| Crystal | Method | Calculated smallest direct gap [eV] |
|---|---|---|
| orthorhombic SiS2 | PBE+D3(BJ) | 3.003 |